First-principles data

formula; space group; method; result
HfIr4Zn2Sn; P4/mmm, tetragonal; DFT-r2SCAN; "11 component of the elastic stiffness tensor in Voigt notation 320 GPa; 12 component of the elastic stiffness tensor in Voigt notation 151 GPa; 13 component of the elastic stiffness tensor in Voigt notation 208 GPa; 33 component of the elastic stiffness tensor in Voigt notation 253 GPa; 44 component of the elastic stiffness tensor in Voigt notation 104 GPa; 66 component of the elastic stiffness tensor in Voigt notation 122 GPa"
Li3GaF6; Pna21, orthorhombic; DFT-r2SCAN; "44 component of the elastic stiffness tensor in Voigt notation 40.4 GPa; 55 component of the elastic stiffness tensor in Voigt notation 28.6 GPa; 66 component of the elastic stiffness tensor in Voigt notation 33.0 GPa"